Simulation summary

Q: What does r2SCAN+rVV10 give for Ni1 P1 Rb2 [P-3m1]?
A: The magnetization M is 0.00 μB/atom.